Calculated properties

C$_{6}$H$_{8}$Na$_{2}$O$_{11}$S$_{2}$ (P$\bar{1}$); r²SCAN+rVV10; H 1s orbital occupancy per atom 0.4; VBM-referenced center of mass of the occupied H 1s partial DOS -8.03 eV; C 2p orbital occupancy per atom 2.6; VBM-referenced center of mass of the occupied C 2p partial DOS -5.62 eV; O 2p orbital occupancy per atom 4.8; VBM-referenced center of mass of the occupied O 2p partial DOS -4.63 eV
Mg$_{6}$PtAu (R$\bar{3}$m); DFT-r2SCAN; Pt 5d orbital occupancy per atom 9.5; occupied Pt 5d band center relative to the Fermi level -3.35 eV; Au 5d orbital occupancy per atom 9.8; occupied Au 5d band center relative to the Fermi level -5.21 eV
RuIrGa$_{2}$ (P4/mmm); DFT-r2SCAN; Ru 4d orbital occupancy per atom 7.5; occupied Ru 4d band center relative to the Fermi level -2.06 eV; Ir 5d orbital occupancy per atom 8.1; occupied Ir 5d band center relative to the Fermi level -3.00 eV; Ga 4s orbital occupancy per atom 0.9; occupied Ga 4s band center relative to the Fermi level -7.87 eV
Pd4SiP (Pnma); DFT-r2SCAN; Pd 4d orbital occupancy per atom 9.2; occupied Pd 4d band center relative to the Fermi level -3.95 eV; Si 3p orbital occupancy per atom 2.8; occupied Si 3p band center relative to the Fermi level -4.98 eV; P 3p orbital occupancy per atom 3.5; occupied P 3p band center relative to the Fermi level -5.00 eV
Ti4CuGaC2 (P-6m2); DFT-r2SCAN; Ga 4p orbital occupancy per atom 2.3; occupied Ga 4p band center relative to the Fermi level -2.54 eV; C 2p orbital occupancy per atom 3.4; occupied C 2p band center relative to the Fermi level -3.48 eV
AgCu$_{2}$TeSe$_{4}$ (I$\bar{4}$2m); r²SCAN+rVV10; Te 5p orbital occupancy per atom 3.4; Se 4p orbital occupancy per atom 4.6; occupied Se 4p band center relative to the Fermi level -3.50 eV
MnTi$_{3}$(PO$_{4}$)$_{6}$ (R3); r²SCAN+U; Mn 3d orbital occupancy per atom 4.7; occupied Mn 3d band center relative to the Fermi level -4.28 eV; Ti 3d orbital occupancy per atom 1.9; occupied Ti 3d band center relative to the Fermi level -3.96 eV; P 3p orbital occupancy per atom 1.0; occupied P 3p band center relative to the Fermi level -5.13 eV
Ba3GaSn2O9 (P-3m1); DFT-r2SCAN; Sn 5s orbital occupancy per atom 0.6; occupied Sn 5s band center relative to the Fermi level -6.54 eV; Sn 5p orbital occupancy per atom 0.9; occupied Sn 5p band center relative to the Fermi level -3.78 eV; O 2p orbital occupancy per atom 5.1; occupied O 2p band center relative to the Fermi level -1.63 eV